Computed values

| Formula | Symmetry | Case | Theory | Remark | Substitution energy [eV] |
|---|---|---|---|---|---|
| BaWO<sub>4</sub> | C2/c | iridium dopant on a tungsten site, site fraction 1/4 | HSE06 | - | 8.55 |
| Mg<sub>4</sub>La<sub>2</sub>PdAu | Amm2 | nickel dopant on a gold site, site fraction 1/4 | HSE06 | doubtful: it includes the strain energy of another functional's geometry | 1.11 |
| dittmarite-type KH<sub>2</sub>CoPO<sub>5</sub> | - | arsenic dopant on a phosphorus site, site fraction 1/4 | rMS-RPBEl | doubtful: it includes the strain energy of another functional's geometry | 3.20 |
| B2 RuSi | - | copper dopant on a silicon site, site fraction 1/16 | HSE06 | doubtful | 1.09 |
| CoPt<sub>3</sub> | I4/mmm | iron dopant on a cobalt site, site fraction 1/8 | PBEsol | - | -0.42 |
| ScPtGa | Pnma | zirconium dopant on a scandium site, site fraction 1/8 | MACE-MPA-0 (machine-learned potential) | - | 0.35 |
| Mg<sub>2</sub>TeCl<sub>2</sub> | R-3m | bismuth dopant on a tellurium site, site fraction 1/7 | r2SCAN+D3(BJ) | - | 2.41 |
| Y<sub>2</sub>ZnMnO<sub>6</sub> | C2/m | iron dopant on a manganese site, site fraction 1/4 | PBEsol | - | 1.82 |
| Ti3V3C5N | P4/mmm | P substituting for C (site 3 of 3), 1 in 20 | r2SCAN+D3(BJ)-ATM | doubtful: it includes the strain energy of another functional's geometry | 1.69 |
| TaMoN | P4/nmm | niobium dopant on a tantalum site, site fraction 1/8 | PET-MAD-S 1.6 (machine-learned potential) | - | -0.11 |
| Cr3Si-type Mo<sub>3</sub>Si | - | palladium dopant on a silicon site, site fraction 1/8 | r2SCAN | - | 1.46 |
| chalcopyrite CdGeAs<sub>2</sub> | I-42d | bismuth dopant on a germanium site, site fraction 1/10 | PBEsol | - | 1.14 |